r²SCAN molecular dynamics predicts that the recoil ejection of W from the surface of tungsten (110) (clean starting surface, added hydrogen coverage 3.5 nm⁻²) (W kicked along the outward surface normal with 11.21 eV, bonded by 10 W-W and 1 W-H bonds, 1.06 Å beneath the topmost atom, 0.85 nm² supercell, T = 0 K, single trajectory) has a restoring force on W at 162.07 fs of 1.20 eV/Å, a restoring force on W at 209.6 fs of 0.57 eV/Å and a restoring force on W at 264.87 fs of 0.24 eV/Å.